First-principles data

LDA run on trigonal GaBP₂ [P3m1] (remark: doubtful: the gap is so narrow that the bands may be inverted) finished: hole conductivity effective mass (directional harmonic mean) = 0.311 m_0